## Ge(100)-(2×1) with OH-Ge-Ge-H dimers, all oriented the same way along the row, reaction O-H* + Sn(NMe2)4 → O-Sn(NMe2)3* + HNMe2 (first ligand exchange), periodic surface cell, 1.28 nm²
r²SCAN+rVV10 results
zero-point correction to the activation barrier (from the adsorbed state): -0.07 eV
zero-point correction to the transition-state energy (relative to the separated reactants): -0.05 eV
zero-point correction to the adsorption energy before reaction: 0.02 eV
zero-point correction to the reaction energy (from the separated reactants to the separated products): 0.02 eV

## a-SiO2 slab carrying 1.4 free OH per nm² of surface, etch step (*O)Si(OH)3 + H2O(g) → *OH + Si(OH)4(g) (H2O breaking the last Si-O back bond; once the site has reacted with 2 H2O), at the Si atom initially coordinated to four O atoms at 1.61, 1.63, 1.63 and 1.63 Å, breaking the 1.63 Å bond, 1.45 nm² supercell
r²SCAN+rVV10 results
remark: one patch of a glass that a learned potential made; one site of one small amorphous model; the reference surface relaxed to a lower form; the surface is metastable, as it has a lower form
zero-point correction to the activation barrier (from the adsorbed state): -0.05 eV
zero-point correction to the transition-state energy (relative to the separated reactants): 0.05 eV
zero-point correction to the adsorption energy before reaction: 0.1 eV
zero-point correction to the reaction energy (from the separated reactants to the separated products): 0.00 eV

## bare monoclinic HfO2(-111), reaction BCl3 → BCl2* + Cl* (dissociative adsorption), slab area 1.31 nm² per cell
r²SCAN+rVV10 results
zero-point correction to the activation barrier (from the adsorbed state): 0.00 eV
zero-point correction to the transition-state energy (relative to the separated reactants): 0.03 eV
zero-point correction to the adsorption energy before reaction: 0.04 eV
zero-point correction to the reaction energy (from the separated reactants to the product): 0.04 eV

## hydroxylated rutile SnO2(110) (4.7 terminal OH nm⁻², 4.7 bridging OH nm⁻²), reaction O-H* + ZnMe2 → O-ZnMe* + CH4 (first ligand exchange), periodic surface cell, 1.29 nm²
r²SCAN+rVV10 results
remark: sensitive to the slab's thickness
zero-point correction to the activation barrier (from the adsorbed state): -0.12 eV
zero-point correction to the transition-state energy (relative to the separated reactants): -0.08 eV
zero-point correction to the adsorption energy before reaction: 0.04 eV
zero-point correction to the reaction energy (from the separated reactants to the separated products): -0.01 eV

## H-terminated Si(100)-(2×1) with one H per dimer atom, reaction Si-H* + GaMe3 → Si-Me* + GaHMe2 (ligand's swap with surface hydrogen), slab area 1.18 nm² per cell
r²SCAN+rVV10 results
zero-point correction to the activation barrier (from the adsorbed state): 0.04 eV
zero-point correction to the transition-state energy (relative to the separated reactants): 0.06 eV
zero-point correction to the adsorption energy before reaction: 0.02 eV
zero-point correction to the reaction energy (from the separated reactants to the separated products): 0.00 eV

## a-Si3N4 (NH2 areal density = 4.3 nm⁻², NH areal density = 4.3 nm⁻²), etch step (*N)3Si(NH2) + HF(g) + NH3(g) → (*N)2SiF(NH2) + *NH + NH3(g) (HF breaking the Si-N back bond, with NH3 as the proton's relay), at the Si atom initially coordinated to four N atoms at 1.72, 1.75, 1.77 and 1.77 Å, breaking the 1.77 Å bond, 1.16 nm² supercell
r²SCAN+rVV10 results
remark: one patch of a glass that a learned potential made; one site of one small amorphous model; the surface is metastable, as it has a lower form
zero-point correction to the activation barrier (from the adsorbed state): -0.10 eV
zero-point correction to the co-adsorption energy of both molecules before reaction: 0.23 eV

## bare zinc-blende ZnS(110), etch step CH2F2(g) → CH2F (on 1 S) + F (on 1 Zn) (CH2F2 breaking its C-F bond), 1.22 nm² cell
r²SCAN+rVV10 results
zero-point correction to the activation barrier (from the adsorbed state): -0.04 eV
zero-point correction to the transition-state energy (relative to the separated reactants): -0.02 eV
zero-point correction to the adsorption energy before reaction: 0.03 eV
zero-point correction to the reaction energy (from the separated reactants to the product): -0.01 eV

## AlN(10-10), with one OH on each top Al and one H on each top N, etch step *Al + *OH + HF(g) + H2O(g) → *Al-F + H2O(g) + H2O(g) (HF turning OH into H2O, with H2O as the proton's relay), 0.93 nm² cell
r²SCAN+rVV10 results
remark: the surface is metastable, as it has a lower form
zero-point correction to the activation barrier (from the adsorbed state): -0.11 eV
zero-point correction to the transition-state energy (relative to the separated reactants): 0.08 eV
zero-point correction to the co-adsorption energy of both molecules before reaction: 0.19 eV
zero-point correction to the reaction energy (from the separated reactants to the separated products): 0.01 eV

## clean InN(10-10) surface, reaction Al(CH3)3(g) → Al(CH3)2* + CH3* (dissociative adsorption; Al(CH3)2 goes to the N atom and CH3 to the In atom) at two top atoms that face each other across a trough (bare In and bare N), periodic surface cell, 1.61 nm²
r²SCAN+rVV10 results
zero-point correction to the activation barrier (from the adsorbed state): -0.01 eV
zero-point correction to the transition-state energy (relative to the separated reactants): 0.01 eV
zero-point correction to the adsorption energy before reaction: 0.02 eV
zero-point correction to the reaction energy (from the separated reactants to the product): 0.02 eV

## pristine W(110) surface, reaction NMe2* → NMe* + CH3* (ligand's decomposition on a metal; following HNMe2 → NMe2* + H), periodic surface cell, 1.13 nm²
r²SCAN+rVV10 results
zero-point correction to the activation barrier: -0.12 eV
zero-point correction to the reaction energy: -0.11 eV

## hydroxylated monoclinic ZrO2(-111), with 4.5 bridging OH per nm², reaction O-H* + Zr(NEt2)4 → O-Zr(NEt2)3* + HNEt2 (first ligand exchange), 1.33 nm² cell
r²SCAN+rVV10 results
zero-point correction to the activation barrier (from the adsorbed state): -0.10 eV
zero-point correction to the transition-state energy (relative to the separated reactants): -0.11 eV
zero-point correction to the reaction energy (from the separated reactants to the separated products): 0.01 eV

## clean GaAs(001)-(2×4)β2, reaction Zn(C2H5)2(g) → ZnC2H5* + C2H5* (dissociative adsorption) at the two atoms of one dimer (bare As and bare As), dimer in the top layer, surface cell of 2.55 nm²
r²SCAN+rVV10 results
zero-point correction to the activation barrier (from the adsorbed state): -0.01 eV
zero-point correction to the transition-state energy (relative to the separated reactants): -0.02 eV
zero-point correction to the adsorption energy before reaction: 0.00 eV
zero-point correction to the reaction energy (from the separated reactants to the product): 0.04 eV

## bare β-Ga2O3(010), etch step CHF3(g) → CF2 (near the surface, with no covalent bond to it) + F (on 2 Ga) + H (on 1 O) (CHF3 breaking its C-F bond), 1.37 nm² cell
r²SCAN+rVV10 results
remark: other bonds change too; the surface is metastable, as it has a lower form
zero-point correction to the activation barrier (from the adsorbed state): -0.17 eV
zero-point correction to the transition-state energy (relative to the separated reactants): -0.14 eV

## InF3(01-12), ligand transfer F* + AlCl(CH3)2 → Cl* + AlF(CH3)2, which hands Cl to a top In atom (originally bonded to 6 F; already with 1 Cl in place of as many F), 1.17 nm^2 surface supercell
r²SCAN+rVV10 results
remark: other bonds change too
zero-point correction to the activation barrier (from the adsorbed state): 0.00 eV
zero-point correction to the transition-state energy (relative to the separated reactants): 0.01 eV
zero-point correction to the reaction energy (from the separated reactants to the separated products): 0.00 eV

## (100) face of MgO with no preadsorbed species, etch step PF3(g) → F (on 2 Mg) + PF2 (on 2 Mg and 1 O), with the surface's Mg-O parted (PF3 breaking its P-F bond), supercell cross-section 1.41 nm²
r²SCAN+rVV10 results
remark: the path starts from an adduct; the saddle covers only a later part of the step; the saddle may be that of another motion
zero-point correction to the activation barrier (from the start of the path): -0.01 eV

## hydroxyl-terminated hexagonal La2O3(0001) with a surface OH density of 10.0 nm⁻², reaction OH* + aniline → NHPh* + H2O (surface group's replacement), periodic surface cell, 1.20 nm²
r²SCAN+rVV10 results
remark: a more strongly bound state lies off this path; the saddle covers only part of the step; the saddle may be that of another motion
zero-point correction to the activation barrier (from the adsorbed state): -0.08 eV

## pristine Cu(111) surface, reaction SiHMe3 → SiMe3* + H* (dissociative adsorption), periodic surface cell, 0.88 nm²
r²SCAN+rVV10 results
zero-point correction to the activation barrier (from the adsorbed state): -0.05 eV
zero-point correction to the transition-state energy (relative to the separated reactants): -0.07 eV
zero-point correction to the adsorption energy before reaction: -0.01 eV
zero-point correction to the reaction energy (from the separated reactants to the product): -0.04 eV

## pristine Ag(111) surface, reaction W(CO)6 → W(CO)5* + CO* (dissociative adsorption), periodic surface cell, 1.15 nm²
r²SCAN+rVV10 results
zero-point correction to the activation barrier (from the adsorbed state): -0.04 eV
zero-point correction to the transition-state energy (relative to the separated reactants): -0.04 eV
zero-point correction to the adsorption energy before reaction: 0.00 eV
zero-point correction to the reaction energy (from the separated reactants to the product): -0.06 eV

## β-ZrF4 (-111) facet, ligand transfer F* + Ga(CH3)3 → CH3* + GaF(CH3)2, which hands CH3 to a top Zr atom (originally bonded to 6 F), 1.80 nm^2 surface supercell
r²SCAN+rVV10 results
zero-point correction to the activation barrier (from the adsorbed state): 0.02 eV
zero-point correction to the transition-state energy (relative to the separated reactants): 0.06 eV
zero-point correction to the adsorption energy before reaction: 0.04 eV
zero-point correction to the reaction energy (from the separated reactants to the separated products): -0.02 eV

## α-Al2O3(0001), hydroxylated, 15.3 bridging OH groups/nm², reaction O-H* + Ni(acac)2 → O-Ni(acac)* + Hacac (first ligand exchange), periodic surface cell, 1.37 nm²
r²SCAN+rVV10 results
remark: a structure isn't fully relaxed
zero-point correction to the activation barrier (from the adsorbed state): -0.06 eV
zero-point correction to the adsorption energy before reaction: 0.00 eV

## bare rutile TiO2(110), ligand transfer O* + COF2 → O-COF* + F*, which hands F to a top Ti atom (originally bonded to 5 O), 1.15 nm² cell
r²SCAN+rVV10 results
remark: sensitive to the slab's thickness
zero-point correction to the activation barrier (from the adsorbed state): -0.03 eV
zero-point correction to the transition-state energy (relative to the separated reactants): 0.04 eV
zero-point correction to the adsorption energy before reaction: 0.07 eV
zero-point correction to the reaction energy (from the separated reactants to the product): 0.06 eV

## monolayer MoS2, with one top S in 16 missing, etch step O2(g) → O (on 1 Mo and 1 S) + O (on 3 Mo) (O2 breaking its O-O bond), 1.40 nm² cell
r²SCAN+rVV10 results
zero-point correction to the activation barrier (from the adsorbed state): -0.06 eV
zero-point correction to the transition-state energy (relative to the separated reactants): 0.03 eV
zero-point correction to the adsorption energy before reaction: 0.09 eV
zero-point correction to the reaction energy (from the separated reactants to the product): 0.09 eV

## TiN(100) surface without adsorbates, reaction SiMe3(NHSiMe3) → SiMe3* + NHSiMe3* (dissociative adsorption), periodic surface cell, 1.16 nm²
r²SCAN+rVV10 results
remark: crowded by its periodic images; its electronic state is in doubt
zero-point correction to the activation barrier (from the adsorbed state): -0.02 eV
zero-point correction to the transition-state energy (relative to the separated reactants): -0.02 eV

## clean (10-10) face of GaN in which one silicon atom occupies the nearest like surface site sharing no bond with the reaction site, reaction NH3(g) → NH2* + H* (dissociative adsorption; NH2 goes to the Ga atom and H to the N atom) at two bonded surface atoms (bare Ga and bare N), periodic surface cell, 1.32 nm²
r²SCAN+rVV10 results
remark: the adsorbed state is at another site
zero-point correction to the activation barrier (from the adsorbed state): -0.14 eV
zero-point correction to the adsorption energy before reaction: 0.11 eV